DFT results

| compound | space group | theory | reciprocal of the direction-averaged inverse hole effective mass [m0] |
|---|---|---|---|
| orthorhombic CdZn4STe4 | Imm2 | DFT (LDA) | 0.169 |